DFT results

Crystal; Space group; Functional; Elastic tensor component C11 [GPa]; Elastic tensor component C12 [GPa]; Elastic tensor component C13 [GPa]; Elastic tensor component C22 [GPa]; Elastic tensor component C23 [GPa]; Elastic tensor component C33 [GPa]
Sb2AsSe; Cm; r2SCAN+rVV10; 63.5; 19.7; 23.6; 93.0; 46.7; 59.8